Relaxed structures from a DFT study of the reaction SiHCl3(g) → SiCl3* + H* (dissociative adsorption) at neighbouring atoms of two dimers in one row (bare Ge and bare Ge) on clean Si(001)-2×1

They can include metastable forms and reference structures, such as a clean host or a free molecule. Learned potentials proposed many of the starting structures, and made any amorphous part.

A slab (Cl3Ge2H33Si111), relaxed in r2SCAN+rVV10 with the first 64 atoms held:
149
Lattice="15.3748 0 0 0 15.3748 0 0 0 27.5" pbc="T T F"
H 1.922 0.789 6
H 5.766 0.789 6
H 9.609 0.789 6
H 13.453 0.789 6
H 1.922 3.055 6
H 5.766 3.055 6
H 9.609 3.055 6
H 13.453 3.055 6
H 1.922 4.633 6
H 5.766 4.633 6
H 9.609 4.633 6
H 13.453 4.633 6
H 1.922 6.899 6
H 5.766 6.899 6
H 9.609 6.899 6
H 13.453 6.899 6
H 1.922 8.476 6
H 5.766 8.476 6
H 9.609 8.476 6
H 13.453 8.476 6
H 1.922 10.742 6
H 5.766 10.742 6
H 9.609 10.742 6
H 13.453 10.742 6
H 1.922 12.32 6
H 5.766 12.32 6
H 9.609 12.32 6
H 13.453 12.32 6
H 1.922 14.586 6
H 5.766 14.586 6
H 9.609 14.586 6
H 13.453 14.586 6
Si 1.922 1.922 6.968
Si 5.766 1.922 6.968
Si 9.609 1.922 6.968
Si 13.453 1.922 6.968
Si 1.922 5.766 6.968
Si 5.766 5.766 6.968
Si 9.609 5.766 6.968
Si 13.453 5.766 6.968
Si 1.922 9.609 6.968
Si 5.766 9.609 6.968
Si 9.609 9.609 6.968
Si 13.453 9.609 6.968
Si 1.922 13.453 6.968
Si 5.766 13.453 6.968
Si 9.609 13.453 6.968
Si 13.453 13.453 6.968
Si 0 1.922 8.327
Si 3.844 1.922 8.327
Si 7.687 1.922 8.327
Si 11.531 1.922 8.327
Si 0 5.766 8.327
Si 3.844 5.766 8.327
Si 7.687 5.766 8.327
Si 11.531 5.766 8.327
Si 0 9.609 8.327
Si 3.844 9.609 8.327
Si 7.687 9.609 8.327
Si 11.531 9.609 8.327
Si 0 13.453 8.327
Si 3.844 13.453 8.327
Si 7.687 13.453 8.327
Si 11.531 13.453 8.327
Si 3.887 0 9.673
Si 7.645 -0.001 9.676
Si 11.568 0 9.694
Si 15.339 0 9.692
Si 3.879 3.843 9.691
Si 7.653 3.845 9.695
Si 11.571 3.845 9.676
Si 15.33 3.843 9.671
Si 3.889 7.687 9.673
Si 7.645 7.689 9.676
Si 11.569 7.687 9.693
Si 15.341 7.687 9.69
Si 3.88 11.532 9.694
Si 7.653 11.53 9.697
Si 11.57 11.53 9.678
Si 15.331 11.531 9.672
Si 1.938 0 10.939
Si 1.904 3.843 10.936
Si 1.939 7.687 10.939
Si 9.596 7.689 10.942
Si 1.904 11.531 10.94
Si 9.594 15.373 10.945
Si 9.625 3.852 10.951
Si 9.625 11.523 10.956
Si 5.764 0.001 11.124
Si 13.453 3.842 11.12
Si 5.765 7.687 11.125
Si 13.454 11.532 11.121
Si 13.454 0 11.155
Si 5.763 3.842 11.154
Si 13.458 7.687 11.152
Si 5.765 11.532 11.158
Si 1.92 1.923 12.264
Si 9.607 1.923 12.271
Si 1.921 5.764 12.264
Si 9.605 5.777 12.281
Si 1.921 9.609 12.266
Si 9.606 9.596 12.287
Si 1.919 13.454 12.267
Si 9.61 13.452 12.276
Si 5.765 1.908 12.548
Si 13.453 1.937 12.545
Si 5.766 5.775 12.545
Si 13.459 5.75 12.539
Si 5.763 9.596 12.548
Si 13.458 9.623 12.539
Si 13.453 13.439 12.545
Si 5.76 13.47 12.551
Si 3.735 1.813 13.797
Si 7.79 1.81 13.805
Si 0.104 2.038 13.798
Si 11.427 2.036 13.799
Si 0.106 5.648 13.797
Si 11.439 5.666 13.798
Si 3.738 5.876 13.796
Si 7.783 5.87 13.808
Si 3.735 9.499 13.798
Si 7.783 9.465 13.799
Si 0.105 9.725 13.799
Si 11.444 9.725 13.807
Si 0.103 13.336 13.801
Si 11.434 13.328 13.807
Si 3.732 13.567 13.801
Si 7.79 13.597 13.791
Si 0.969 0 14.528
Si 2.859 3.845 14.531
Si 8.664 3.844 14.518
Si 0.971 7.687 14.526
Si 10.583 7.695 14.547
Si 2.868 11.532 14.543
Si 10.562 15.369 14.524
Ge 8.636 11.529 14.628
Si 10.886 3.851 15.249
Si 3.194 7.686 15.249
Si 3.192 0.005 15.253
Si 8.342 0.006 15.255
Si 0.637 3.843 15.266
Si 0.638 11.53 15.268
Si 10.971 11.527 15.313
Ge 8.292 7.675 15.404
H 7.814 11.544 16.696
Cl 5.505 9.904 17.159
Cl 5.522 13.211 17.151
Si 6.607 11.553 17.571
Cl 7.217 11.554 19.496
